DFT results

At the rev-vdW-DF2//r2SCAN+rVV10 level, the reaction GeH4(g) + Cl* → H* + GeH3Cl(g) (exchange with a surface group; the two bonds swap partners) at a surface Si atom on Cl-terminated Si(001)-(2×1) under −1.5% in-plane strain (lateral cell area of 2.29 nm²) (remark: not checked against measurements) shows an activation energy from the adsorbed state of 1.58 eV, a TS energy vs. separated reactants of 1.45 eV and an E_b,rev referenced to the adsorbed products of 1.08 eV.
At the DD-r2SCAN level, a substitutional Fe impurity at the Si site in zincblende SiGe (ordered alloy, total magnetic moment 5 μB for q = -1 and 4 μB for q = -2) (remark: such values missed their lab check) shows a relaxation energy in charge state -1, from the equilibrium geometry of charge state -2 of 0.04 eV, a Huang-Rhys parameter for charge state -1, from the relaxed geometry of charge state -2 of 1.8, an energy of the effective phonon mode at charge -1, 1D configuration coordinate for the -1/-2 transition of 23 meV, a relaxation energy in charge state -2, from the equilibrium geometry of charge state -1 of 0.04 eV, a Huang-Rhys parameter for charge state -2, from the relaxed geometry of charge state -1 of 1.8 and an energy of the effective phonon mode at charge -2, 1D configuration coordinate for the -1/-2 transition of 23 meV.